Simulation summary

Formula & Symmetry & Theory & Remark & Formation energy [eV/atom] \\
\hline
LiBe2CdGe & P4/nmm, no. 129 & GGA-PBEsol & doubtful: it includes the strain energy of another functional's geometry & 0.31 \\